First-principles data

| Crystal | Case | Theory | Remark | Result |
|---|---|---|---|---|
| polar o-phase (Pca21) Hf₀.₅Zr₀.₅O₂ (101) film with 8 layers of metal ions and vacuum on both sides | polar c axis, alternating Hf/Zr planes, 2 × (F⁻ added to the positive face, O → F on the negative face) per 37 Å² surface cell | PBEsol on r2SCAN+rVV10 geometries | not checked against measurements; includes the effect of the field from its faces' net charge; it may have no barrier to the lower form; only metastable | surface excess energy per unit area, averaged over the top and bottom surfaces and referenced to the crystal and free HF and H₂O at 0 K 0.716 J m-2; energy with respect to the bulk monoclinic (P21/c) phase and isolated HF and H₂O molecules at 0 K 260.8 meV per cation; energy of reaction of HF with the clean slab to give surface charges and H₂O, per charge pair (negative if downhill) -2.563 eV |
| a free-standing (101) film of 12 cation layers cut from polar orthorhombic (Pca21) HfO2 | polar axis c, bare | LDA on r2SCAN+rVV10 geometries | not checked against measurements; includes the effect of the field from its faces' net charge; it may have no barrier to the lower form; only metastable | surface excess energy per unit area relative to the parent crystal, averaged over both sides 2.362 J m-2; relative energy ΔE referenced to monoclinic P21/c bulk 495.7 meV per cation |
| polar o-phase (Pca21) ZrO₂ (001) film with 4 layers of metal ions and vacuum on both sides | polar axis along c, uptake of 2 H₂O per face per 27 Å² cell, face polarity as cut | r2SCAN on r2SCAN+rVV10 geometries | not checked against measurements; the film left that phase as it relaxed, and what it became depends on the search | surface excess energy per unit area relative to the parent crystal and gaseous H₂O at 0 K, averaged over both sides -0.205 J m-2; formation energy relative to monoclinic P21/c bulk and gas-phase H₂O at 0 K -35.6 meV per cation |